Calculated properties

At the HSE06+D3 level, KH2I [P21/m] shows a calculated VBM–CBM gap of 5.39 eV.
According to PBEsol, ZnYSr [P4/nmm] has an atomic volume of 30.9 Å3/atom.
At the PBEsol level, RbAgZnS2 [C2/c] (on the lattice of RbNaZnS2) shows a lowest zone-center optical phonon frequency (negative if imaginary) of 24.47 1/cm.
At the PET-MAD-S 1.6 (machine-learned potential) level, TaTi6SiC4 [P-6m2] shows a Hill shear modulus of 80.87 GPa, an E_VRH of 210.2 GPa, a C11 of 304.6 GPa, a C12 of 130.6 GPa, a C13 of 95.11 GPa and a C33 of 324.3 GPa.